DFT (PBE) run on intermetallic Li2Pb (Cmcm, #63) finished: net moment = 0.00 μB per atom
r2SCAN meta-GGA run on HfS2 (hafnium sulfide) (I4/m, #87) finished: net moment = 0.00 μB per atom
r2SCAN meta-GGA run on BaSr2Ca (F-43m) finished: net moment = 0.00 μB per atom
r2SCAN meta-GGA run on Pb2Sm2O7 (lead samarium oxide) (Fd-3m, #227) (remark: 4f moments left out) finished: net moment = 0.00 μB per atom